Simulation summary

Ga3AlP4 (P-43m), interstitial Ti, an ordered alloy by HSE (remark: a lower state may be missing; this method missed its lab check) -> lowest stable charge 0.00 e
monoclinic HfO2 (P21/c), interstitial W by DD-RSH-CAM (remark: a lower state may be missing; this method missed its lab check) -> lowest stable charge -2 e
h-BN (P63/mmc), interstitial As atom by HSE (remark: a lower state may be missing; a further charge may be stable; this method missed its lab check) -> lowest stable charge -3 e